Computed values

Calculations on gaseous BH(OiPr) (name: hydrido(isopropoxo)boron) with binary-encounter-Bethe (BEB) theory on Hartree-Fock orbitals with an ωB97M-V threshold (remark: not checked against measurements) yield an ionization rate constant K_iz for Maxwellian electrons at T_e = 2 eV of 3.8e-16 m³/s, an ionization rate constant K_iz for Maxwellian electrons at T_e = 3 eV of 2.3e-15 m³/s, an ionization rate constant K_iz for Maxwellian electrons at T_e = 5 eV of 1.4e-14 m³/s and an ionization rate constant K_iz for Maxwellian electrons at T_e = 10 eV of 7.2e-14 m³/s.
With binary-encounter-Bethe (BEB) theory on Hartree-Fock orbitals with an ωB97M-V threshold, we obtain for gaseous SiMe2(NEt2) (name: (diethylamido)dimethylsilicon) (remark: not checked against measurements) an ionization rate constant K_iz for Maxwellian electrons at T_e = 2 eV of 1.2e-15 m³/s, an ionization rate constant K_iz for Maxwellian electrons at T_e = 3 eV of 6e-15 m³/s, an ionization rate constant K_iz for Maxwellian electrons at T_e = 5 eV of 3.2e-14 m³/s and an ionization rate constant K_iz for Maxwellian electrons at T_e = 10 eV of 1.5e-13 m³/s.
Calculations on gaseous GaMe2(iPr) (name: isopropyldimethylgallium) with binary-encounter-Bethe (BEB) theory on Hartree-Fock orbitals with an ωB97M-V threshold (remark: not checked against measurements) yield an ionization rate constant K_iz for Maxwellian electrons at T_e = 2 eV of 4.4e-16 m³/s, an ionization rate constant K_iz for Maxwellian electrons at T_e = 3 eV of 3.4e-15 m³/s, an ionization rate constant K_iz for Maxwellian electrons at T_e = 5 eV of 2.2e-14 m³/s and an ionization rate constant K_iz for Maxwellian electrons at T_e = 10 eV of 1.2e-13 m³/s.
With binary-encounter-Bethe (BEB) theory on Hartree-Fock orbitals with an ωB97M-V threshold, we obtain for gaseous SiH2(CF3) (name: dihydrido(trifluoromethyl)silicon) (remark: not checked against measurements) an ionization rate constant K_iz for Maxwellian electrons at T_e = 2 eV of 1.4e-16 m³/s, an ionization rate constant K_iz for Maxwellian electrons at T_e = 3 eV of 1.1e-15 m³/s, an ionization rate constant K_iz for Maxwellian electrons at T_e = 5 eV of 7.2e-15 m³/s and an ionization rate constant K_iz for Maxwellian electrons at T_e = 10 eV of 4.2e-14 m³/s.
With binary-encounter-Bethe (BEB) theory on Hartree-Fock orbitals with an ωB97M-V threshold, we obtain for gaseous Si(vinyl)F3 (name: trifluoro(vinyl)silane) (remark: not checked against measurements) an ionization rate constant K_iz for Maxwellian electrons at T_e = 2 eV of 6.9e-17 m³/s, an ionization rate constant K_iz for Maxwellian electrons at T_e = 3 eV of 7.3e-16 m³/s, an ionization rate constant K_iz for Maxwellian electrons at T_e = 5 eV of 6.3e-15 m³/s and an ionization rate constant K_iz for Maxwellian electrons at T_e = 10 eV of 4.3e-14 m³/s.
Calculations on gaseous CBrI2 (name: bromodiiodomethyl radical) with binary-encounter-Bethe (BEB) theory on Hartree-Fock orbitals with an ωB97M-V threshold (remark: not checked against measurements) yield an ionization rate constant K_iz for Maxwellian electrons at T_e = 2 eV of 8.3e-16 m³/s, an ionization rate constant K_iz for Maxwellian electrons at T_e = 3 eV of 5.6e-15 m³/s, an ionization rate constant K_iz for Maxwellian electrons at T_e = 5 eV of 3.1e-14 m³/s and an ionization rate constant K_iz for Maxwellian electrons at T_e = 10 eV of 1.4e-13 m³/s.
Calculations on gaseous Ta(NEtMe) (name: (ethylmethylamido)tantalum) with binary-encounter-Bethe (BEB) theory on Hartree-Fock orbitals with an ωB97M-V threshold (remark: not checked against measurements; its ionization threshold is unsure; Hartree-Fock's electronic state may differ from DFT's) yield an ionization rate constant K_iz for Maxwellian electrons at T_e = 2 eV of 1.9e-15 m³/s, an ionization rate constant K_iz for Maxwellian electrons at T_e = 3 eV of 9e-15 m³/s, an ionization rate constant K_iz for Maxwellian electrons at T_e = 5 eV of 3.8e-14 m³/s and an ionization rate constant K_iz for Maxwellian electrons at T_e = 10 eV of 1.5e-13 m³/s.
Calculations on gaseous CHF2O (name: difluoromethoxy radical) with binary-encounter-Bethe (BEB) theory on Hartree-Fock orbitals with an ωB97M-V threshold (remark: not checked against measurements) yield an ionization rate constant K_iz for Maxwellian electrons at T_e = 2 eV of 8.8e-18 m³/s, an ionization rate constant K_iz for Maxwellian electrons at T_e = 3 eV of 1.5e-16 m³/s, an ionization rate constant K_iz for Maxwellian electrons at T_e = 5 eV of 1.9e-15 m³/s and an ionization rate constant K_iz for Maxwellian electrons at T_e = 10 eV of 1.7e-14 m³/s.
With binary-encounter-Bethe (BEB) theory on Hartree-Fock orbitals with an ωB97M-V threshold, we obtain for gaseous GaH3(CO) (name: carbonyltrihydridogallium) (remark: not checked against measurements) an ionization rate constant K_iz for Maxwellian electrons at T_e = 2 eV of 1.7e-16 m³/s, an ionization rate constant K_iz for Maxwellian electrons at T_e = 3 eV of 1.4e-15 m³/s, an ionization rate constant K_iz for Maxwellian electrons at T_e = 5 eV of 9.3e-15 m³/s and an ionization rate constant K_iz for Maxwellian electrons at T_e = 10 eV of 4.8e-14 m³/s.
With binary-encounter-Bethe (BEB) theory on Hartree-Fock orbitals with an ωB97M-V threshold, we obtain for gaseous Mo(PF3)3 (name: tris(trifluorophosphine)molybdenum) (remark: not checked against measurements; Hartree-Fock's electronic state may differ from DFT's) an ionization rate constant K_iz for Maxwellian electrons at T_e = 2 eV of 5.8e-16 m³/s, an ionization rate constant K_iz for Maxwellian electrons at T_e = 3 eV of 3.7e-15 m³/s, an ionization rate constant K_iz for Maxwellian electrons at T_e = 5 eV of 2.1e-14 m³/s and an ionization rate constant K_iz for Maxwellian electrons at T_e = 10 eV of 1.1e-13 m³/s.
With binary-encounter-Bethe (BEB) theory on Hartree-Fock orbitals with an ωB97M-V threshold, we obtain for gaseous YF2 (name: yttrium difluoride) (remark: not checked against measurements; Hartree-Fock's electronic state may differ from DFT's) an ionization rate constant K_iz for Maxwellian electrons at T_e = 2 eV of 1.2e-15 m³/s, an ionization rate constant K_iz for Maxwellian electrons at T_e = 3 eV of 4.7e-15 m³/s, an ionization rate constant K_iz for Maxwellian electrons at T_e = 5 eV of 1.6e-14 m³/s and an ionization rate constant K_iz for Maxwellian electrons at T_e = 10 eV of 5.4e-14 m³/s.
With binary-encounter-Bethe (BEB) theory on Hartree-Fock orbitals with an ωB97M-V threshold, we obtain for gaseous IrH2F2 (name: difluorodihydridoiridium) (remark: not checked against measurements; Hartree-Fock's electronic state may differ from DFT's) an ionization rate constant K_iz for Maxwellian electrons at T_e = 2 eV of 5.4e-17 m³/s, an ionization rate constant K_iz for Maxwellian electrons at T_e = 3 eV of 6.1e-16 m³/s, an ionization rate constant K_iz for Maxwellian electrons at T_e = 5 eV of 5.6e-15 m³/s and an ionization rate constant K_iz for Maxwellian electrons at T_e = 10 eV of 3.8e-14 m³/s.
With binary-encounter-Bethe (BEB) theory on Hartree-Fock orbitals with an ωB97M-V threshold, we obtain for gaseous Se(SiMe3)F (name: fluoro(trimethylsilyl)selenium) (remark: not checked against measurements) an ionization rate constant K_iz for Maxwellian electrons at T_e = 2 eV of 4.6e-16 m³/s, an ionization rate constant K_iz for Maxwellian electrons at T_e = 3 eV of 3.4e-15 m³/s, an ionization rate constant K_iz for Maxwellian electrons at T_e = 5 eV of 2.1e-14 m³/s and an ionization rate constant K_iz for Maxwellian electrons at T_e = 10 eV of 1.1e-13 m³/s.
Calculations on gaseous Si(NH2)4 (name: tetraaminosilane) with binary-encounter-Bethe (BEB) theory on Hartree-Fock orbitals with an ωB97M-V threshold (remark: not checked against measurements) yield an ionization rate constant K_iz for Maxwellian electrons at T_e = 2 eV of 4.3e-16 m³/s, an ionization rate constant K_iz for Maxwellian electrons at T_e = 3 eV of 3.1e-15 m³/s, an ionization rate constant K_iz for Maxwellian electrons at T_e = 5 eV of 1.8e-14 m³/s and an ionization rate constant K_iz for Maxwellian electrons at T_e = 10 eV of 9.1e-14 m³/s.
Calculations on gaseous Fe(CO)(NO)2 (name: carbonyldinitrosyliron) with binary-encounter-Bethe (BEB) theory on Hartree-Fock orbitals with an ωB97M-V threshold (remark: not checked against measurements; its ionization threshold is unsure; Hartree-Fock's electronic state may differ from DFT's; spin-contaminated) yield an ionization rate constant K_iz for Maxwellian electrons at T_e = 2 eV of 2.1e-16 m³/s, an ionization rate constant K_iz for Maxwellian electrons at T_e = 3 eV of 1.5e-15 m³/s, an ionization rate constant K_iz for Maxwellian electrons at T_e = 5 eV of 9.7e-15 m³/s and an ionization rate constant K_iz for Maxwellian electrons at T_e = 10 eV of 5.5e-14 m³/s.
With binary-encounter-Bethe (BEB) theory on Hartree-Fock orbitals with an ωB97M-V threshold, we obtain for gaseous Mn(EtCp)2 (name: bis(ethylcyclopentadienyl)manganese) (remark: not checked against measurements; its ionization threshold is unsure; Hartree-Fock's electronic state may differ from DFT's; a ground state's spin is unsure) an ionization rate constant K_iz for Maxwellian electrons at T_e = 2 eV of 2.3e-15 m³/s, an ionization rate constant K_iz for Maxwellian electrons at T_e = 3 eV of 1.1e-14 m³/s, an ionization rate constant K_iz for Maxwellian electrons at T_e = 5 eV of 5.6e-14 m³/s and an ionization rate constant K_iz for Maxwellian electrons at T_e = 10 eV of 2.6e-13 m³/s.
Calculations on gaseous OsO3F (name: fluorotrioxoosmium) with binary-encounter-Bethe (BEB) theory on Hartree-Fock orbitals with an ωB97M-V threshold (remark: not checked against measurements; its ionization threshold is unsure; Hartree-Fock's electronic state may differ from DFT's) yield an ionization rate constant K_iz for Maxwellian electrons at T_e = 2 eV of 4.6e-17 m³/s, an ionization rate constant K_iz for Maxwellian electrons at T_e = 3 eV of 5.2e-16 m³/s, an ionization rate constant K_iz for Maxwellian electrons at T_e = 5 eV of 4.9e-15 m³/s and an ionization rate constant K_iz for Maxwellian electrons at T_e = 10 eV of 3.6e-14 m³/s.
With binary-encounter-Bethe (BEB) theory on Hartree-Fock orbitals with an ωB97M-V threshold, we obtain for gaseous InBr (name: indium monobromide) (remark: not checked against measurements) an ionization rate constant K_iz for Maxwellian electrons at T_e = 2 eV of 4.8e-16 m³/s, an ionization rate constant K_iz for Maxwellian electrons at T_e = 3 eV of 3.3e-15 m³/s, an ionization rate constant K_iz for Maxwellian electrons at T_e = 5 eV of 1.8e-14 m³/s and an ionization rate constant K_iz for Maxwellian electrons at T_e = 10 eV of 7.6e-14 m³/s.
Calculations on gaseous Mo(CO)2(PMe3) (name: dicarbonyl(trimethylphosphine)molybdenum) with binary-encounter-Bethe (BEB) theory on Hartree-Fock orbitals with an ωB97M-V threshold (remark: not checked against measurements; Hartree-Fock's electronic state may differ from DFT's) yield an ionization rate constant K_iz for Maxwellian electrons at T_e = 2 eV of 2.3e-15 m³/s, an ionization rate constant K_iz for Maxwellian electrons at T_e = 3 eV of 1.1e-14 m³/s, an ionization rate constant K_iz for Maxwellian electrons at T_e = 5 eV of 4.7e-14 m³/s and an ionization rate constant K_iz for Maxwellian electrons at T_e = 10 eV of 2e-13 m³/s.
Calculations on gaseous Pt(CO)3(PH3) (name: tricarbonyl(phosphine)platinum) with binary-encounter-Bethe (BEB) theory on Hartree-Fock orbitals with an ωB97M-V threshold (remark: not checked against measurements; Hartree-Fock's electronic state may differ from DFT's) yield an ionization rate constant K_iz for Maxwellian electrons at T_e = 2 eV of 5.4e-16 m³/s, an ionization rate constant K_iz for Maxwellian electrons at T_e = 3 eV of 3.7e-15 m³/s, an ionization rate constant K_iz for Maxwellian electrons at T_e = 5 eV of 2.2e-14 m³/s and an ionization rate constant K_iz for Maxwellian electrons at T_e = 10 eV of 1.1e-13 m³/s.
With binary-encounter-Bethe (BEB) theory on Hartree-Fock orbitals with an ωB97M-V threshold, we obtain for gaseous FeI(CO) (name: carbonyliodoiron) (remark: not checked against measurements; Hartree-Fock's electronic state may differ from DFT's) an ionization rate constant K_iz for Maxwellian electrons at T_e = 2 eV of 4.9e-16 m³/s, an ionization rate constant K_iz for Maxwellian electrons at T_e = 3 eV of 3.4e-15 m³/s, an ionization rate constant K_iz for Maxwellian electrons at T_e = 5 eV of 1.9e-14 m³/s and an ionization rate constant K_iz for Maxwellian electrons at T_e = 10 eV of 8.6e-14 m³/s.
Calculations on gaseous TiF4(AsH3) (name: (arsine)tetrafluorotitanium) with binary-encounter-Bethe (BEB) theory on Hartree-Fock orbitals with an ωB97M-V threshold (remark: not checked against measurements; Hartree-Fock's electronic state may differ from DFT's) yield an ionization rate constant K_iz for Maxwellian electrons at T_e = 2 eV of 8.6e-17 m³/s, an ionization rate constant K_iz for Maxwellian electrons at T_e = 3 eV of 9.2e-16 m³/s, an ionization rate constant K_iz for Maxwellian electrons at T_e = 5 eV of 7.9e-15 m³/s and an ionization rate constant K_iz for Maxwellian electrons at T_e = 10 eV of 5.3e-14 m³/s.
Calculations on gaseous CrCl3 (name: chromium trichloride) with binary-encounter-Bethe (BEB) theory on Hartree-Fock orbitals with an ωB97M-V threshold (remark: not checked against measurements; its ionization threshold is unsure; Hartree-Fock's electronic state may differ from DFT's) yield an ionization rate constant K_iz for Maxwellian electrons at T_e = 2 eV of 1.5e-16 m³/s, an ionization rate constant K_iz for Maxwellian electrons at T_e = 3 eV of 1.6e-15 m³/s, an ionization rate constant K_iz for Maxwellian electrons at T_e = 5 eV of 1.3e-14 m³/s and an ionization rate constant K_iz for Maxwellian electrons at T_e = 10 eV of 7.6e-14 m³/s.
With binary-encounter-Bethe (BEB) theory on Hartree-Fock orbitals with an ωB97M-V threshold, we obtain for gaseous ReOCl2 (name: dichlorooxorhenium) (remark: not checked against measurements; Hartree-Fock's electronic state may differ from DFT's) an ionization rate constant K_iz for Maxwellian electrons at T_e = 2 eV of 1.8e-16 m³/s, an ionization rate constant K_iz for Maxwellian electrons at T_e = 3 eV of 1.7e-15 m³/s, an ionization rate constant K_iz for Maxwellian electrons at T_e = 5 eV of 1.2e-14 m³/s and an ionization rate constant K_iz for Maxwellian electrons at T_e = 10 eV of 7.1e-14 m³/s.
With binary-encounter-Bethe (BEB) theory on Hartree-Fock orbitals with an ωB97M-V threshold, we obtain for gaseous SiF3(SH) (name: trifluoro(sulfanyl)silane) (remark: not checked against measurements) an ionization rate constant K_iz for Maxwellian electrons at T_e = 2 eV of 8.4e-17 m³/s, an ionization rate constant K_iz for Maxwellian electrons at T_e = 3 eV of 8.3e-16 m³/s, an ionization rate constant K_iz for Maxwellian electrons at T_e = 5 eV of 6.6e-15 m³/s and an ionization rate constant K_iz for Maxwellian electrons at T_e = 10 eV of 4.2e-14 m³/s.
With binary-encounter-Bethe (BEB) theory on Hartree-Fock orbitals with an ωB97M-V threshold, we obtain for gaseous RhCp(CO)(CNMe) (name: carbonyl(cyclopentadienyl)(methyl isocyanide)rhodium) (remark: not checked against measurements; Hartree-Fock's electronic state may differ from DFT's) an ionization rate constant K_iz for Maxwellian electrons at T_e = 2 eV of 1.4e-15 m³/s, an ionization rate constant K_iz for Maxwellian electrons at T_e = 3 eV of 7.5e-15 m³/s, an ionization rate constant K_iz for Maxwellian electrons at T_e = 5 eV of 3.8e-14 m³/s and an ionization rate constant K_iz for Maxwellian electrons at T_e = 10 eV of 1.8e-13 m³/s.
Calculations on gaseous BH2Et (name: ethylborane) with binary-encounter-Bethe (BEB) theory on Hartree-Fock orbitals with an ωB97M-V threshold (remark: not checked against measurements) yield an ionization rate constant K_iz for Maxwellian electrons at T_e = 2 eV of 1.1e-16 m³/s, an ionization rate constant K_iz for Maxwellian electrons at T_e = 3 eV of 1.1e-15 m³/s, an ionization rate constant K_iz for Maxwellian electrons at T_e = 5 eV of 9e-15 m³/s and an ionization rate constant K_iz for Maxwellian electrons at T_e = 10 eV of 5.3e-14 m³/s.
With binary-encounter-Bethe (BEB) theory on Hartree-Fock orbitals with an ωB97M-V threshold, we obtain for gaseous Rh(CO)(CNMe) (name: carbonyl(methyl isocyanide)rhodium) (remark: not checked against measurements; Hartree-Fock's electronic state may differ from DFT's) an ionization rate constant K_iz for Maxwellian electrons at T_e = 2 eV of 8.6e-16 m³/s, an ionization rate constant K_iz for Maxwellian electrons at T_e = 3 eV of 4.7e-15 m³/s, an ionization rate constant K_iz for Maxwellian electrons at T_e = 5 eV of 2.3e-14 m³/s and an ionization rate constant K_iz for Maxwellian electrons at T_e = 10 eV of 1e-13 m³/s.
Calculations on gaseous GeCl(OH)2 (name: chlorodihydroxogermanium) with binary-encounter-Bethe (BEB) theory on Hartree-Fock orbitals with an ωB97M-V threshold (remark: not checked against measurements) yield an ionization rate constant K_iz for Maxwellian electrons at T_e = 2 eV of 1.6e-16 m³/s, an ionization rate constant K_iz for Maxwellian electrons at T_e = 3 eV of 1.4e-15 m³/s, an ionization rate constant K_iz for Maxwellian electrons at T_e = 5 eV of 1e-14 m³/s and an ionization rate constant K_iz for Maxwellian electrons at T_e = 10 eV of 5.7e-14 m³/s.
With binary-encounter-Bethe (BEB) theory on Hartree-Fock orbitals with an ωB97M-V threshold, we obtain for gaseous ZnMe(OMe) (name: methoxo(methyl)zinc) (remark: not checked against measurements) an ionization rate constant K_iz for Maxwellian electrons at T_e = 2 eV of 2.3e-16 m³/s, an ionization rate constant K_iz for Maxwellian electrons at T_e = 3 eV of 1.9e-15 m³/s, an ionization rate constant K_iz for Maxwellian electrons at T_e = 5 eV of 1.2e-14 m³/s and an ionization rate constant K_iz for Maxwellian electrons at T_e = 10 eV of 6.6e-14 m³/s.
Calculations on gaseous Zr(NHMe)4 (name: tetrakis(methylamido)zirconium) with binary-encounter-Bethe (BEB) theory on Hartree-Fock orbitals with an ωB97M-V threshold (remark: not checked against measurements; Hartree-Fock's electronic state may differ from DFT's) yield an ionization rate constant K_iz for Maxwellian electrons at T_e = 2 eV of 1.1e-15 m³/s, an ionization rate constant K_iz for Maxwellian electrons at T_e = 3 eV of 6.9e-15 m³/s, an ionization rate constant K_iz for Maxwellian electrons at T_e = 5 eV of 3.8e-14 m³/s and an ionization rate constant K_iz for Maxwellian electrons at T_e = 10 eV of 1.8e-13 m³/s.
With binary-encounter-Bethe (BEB) theory on Hartree-Fock orbitals with an ωB97M-V threshold, we obtain for gaseous WH2Cl3 (name: trichlorodihydridotungsten) (remark: not checked against measurements; Hartree-Fock's electronic state may differ from DFT's; a structure keeps a stray imaginary mode) an ionization rate constant K_iz for Maxwellian electrons at T_e = 2 eV of 2.7e-16 m³/s, an ionization rate constant K_iz for Maxwellian electrons at T_e = 3 eV of 2.4e-15 m³/s, an ionization rate constant K_iz for Maxwellian electrons at T_e = 5 eV of 1.7e-14 m³/s and an ionization rate constant K_iz for Maxwellian electrons at T_e = 10 eV of 9.5e-14 m³/s.